| formula | case | theory | remark | result |
|---|---|---|---|---|
| AlCl3 adsorbed on bare NiAl(110) | coverage 1.08 per nm², intact | vdW-DF2 | - | shortest Al_ads–Ni_surf bond distance 2.40 angstrom |
| Al(CH3)* on Ni(111) | - | rev-vdW-DF2 | - | smallest bond length between Al of the adsorbate and Ni of the surface 2.37 angstrom; intra-adsorbate Al–C bond length 1.95 angstrom; intra-adsorbate C–H bond length 1.10 angstrom |
| AlH3(NMe3) adsorbed on bare NiSi(010), in the setting Pnma, whose b is the shortest axis | coverage 0.89 per nm², intact | vdW-DF2 | the slab relaxes otherwise than in r2SCAN+rVV10; the thin slab distorts; the surface is metastable, as it has a lower form; at best metastable, as a reacted form is lower in r2SCAN+rVV10 | shortest Al_ads–Ni_surf bond distance 2.47 angstrom |